DFT results

| Formula | Case | Functional | Result |
|---|---|---|---|
| transition state of the gas-phase reaction Mo(N(CH3)2)4 + Si(OH)(NH2)3 → Mo(OSi(NH2)3)(N(CH3)2)3 + HN(CH3)2 | singlet path; second reactant: a molecular model of a silanol on nitride; surface modeled: silicon nitride | ωB97X-D3(BJ) | H···N separation in the nascent bond 1.31 Å; Mayer bond order (MBO) of the H–N bond being formed 0.38 |
| product complex of the gas-phase protolysis Mo(N(CH3)2)4 + CH3CH(CH3)OH → Mo(CH3CH(CH3)O)(N(CH3)2)3 + HN(CH3)2 | singlet | ωB97X-D3(BJ) | H-N internuclear distance for the bond formed in going from reactants to products 1.01 Å; MBO of the H–N bond that forms in the reaction 0.93 |
| gas-phase protolysis Ru(Me-amd)2(CO)2 + HCOOH → Ru(Me-amd)(HCOO)(CO)2 + HMe-amd | HMe-amd: N,N'-dimethylacetamidine, Me-amd: N,N'-dimethylacetamidinate | ωB97X-D3(BJ) | H–N internuclear separation for the new bond in the second-listed product 1.00 Å; Mayer bond order (MBO) of the newly formed H–N bond in the second product 0.97 |
| product complex of the gas-phase silylation Ta((CH3)3CN)(N(CH3)2)3 + SiHCl3 → Ta((CH3)3CN)(N(CH3)2)2(SiCl3) + HN(CH3)2 | singlet | ωB97X-D3(BJ) | H-N internuclear distance for the bond formed in going from reactants to products 1.02 Å; MBO of the H–N bond that forms in the reaction 0.92 |